DFT results

formula; space group; system; theory; remark; result
monoclinic La₆SbAs₃Se₂; C2, #5; with the lattice vectors of Y₆SbAs₃Se₂; r²SCAN; -; lowest optical phonon frequency at Γ (imaginary shown as negative) 78.33 1/cm
1T-PdSe₂; P-3m1, #164; -; LDA; -; "average DOS within approximately ±0.2 eV of the Fermi level 0.410 states/eV per atom; average band velocity magnitude at EF 5.893 10⁵ m/s"
tetragonal Ga₂SiSe; I-42d, #122; -; LDA; -; calculated energy gap 0.97 eV
trigonal Bi₄Sb₂S₃; P-3m1, #164; +1.5% (0001) biaxial strain; rVV10; -; "strain energy 3.529 meV per atom; mean in-plane stress σ∥ (positive = tensile) 1.244 GPa"
hexagonal HfGe; P6₃/mmc, #194; -; r²SCAN; -; "lattice parameter a 4.014 angstrom; c-axis lattice parameter 5.635 angstrom; mass density 10.61 g cm⁻³; average nearest-neighbor distance 2.712 angstrom"
rhombohedral CrB₃; R-3m, #166; -; HSE06; -; calculated energy gap 0.00 eV
orthorhombic PbLi₂GeSe₂S₂; Fmm2, #42; -; HSE06; without LO-TO splitting; highest Γ-point phonon frequency 394 1/cm
rhombohedral TiHgO₃; R-3, #148; -; CAM-B3LYP; -; V/N 12.3 Å3/atom
orthorhombic Ga₃AlZn₄Y₂; C222, #21; -; r²SCAN; -; "lattice parameter a 5.766 angstrom; cell length b 10.85 angstrom; c-axis lattice parameter 5.737 angstrom; mass density 6.254 g cm⁻³; average nearest-neighbor distance 2.585 angstrom"
triclinic Al₂Sr₂Si₂P₅N; P1, #1; -; PBEsol; -; formation energy -0.70 eV/atom
monoclinic SnHgSTe; C2/m, #12; with the lattice vectors of PbSnSTe; PBEsol; without LO-TO splitting; highest Γ-point phonon frequency 147 1/cm
LuGe2TaO8; I-4; on the lattice of ScGe2TaO8; B3LYP; -; calculated energy gap 5.53 eV
trigonal Zn₂Cd₄Se₅Te; P3m1, #156; -; HISS+SOC; -; "calculated direct band gap 0.778 eV; hole eff. mass (directional harmonic avg.) 0.314 m_e"
Hg2Zn2S3Se; P3m1; -; PBEsol; -; "elastic tensor component C44 16.03 GPa; ν_VRH 0.358; isotropic aggregate VP 3.725 km/s; S-wave velocity of the polycrystalline material 1.750 km/s; Debye temperature from elastic constants 206.5 K"
LiSrCuCl5F; P1; -; r²SCAN; -; V/N 21.4 Å3/atom
TaRhNi4; F-43m; +0.75% biaxial strain in the (001) plane; PBEsol; -; lowest optical phonon frequency at Γ (imaginary shown as negative) 106.8 1/cm